DFT results

crystal	system	functional	remark	cation interlayer distance d_1,2, counted from the positive polar face [angstrom]	cation interlayer distance d_2,3, counted from the positive polar face [angstrom]	cation interlayer distance d_3,4, counted from the positive polar face [angstrom]	cation interlayer distance d_4,5, counted from the positive polar face [angstrom]	cation interlayer distance d_5,6, counted from the positive polar face [angstrom]
a free-standing (001) film of 6 cation layers cut from polar orthorhombic (Pca21) Hf0.5Zr0.5O2	polar axis c, Hf and Zr in alternate planes, 1×2 cell, with 1 × (F⁻ added on the positive face and O replaced by F on the negative face) per 53 Å² cell	r2SCAN+rVV10	not checked against measurements	2.473	2.567	2.538	2.574	2.551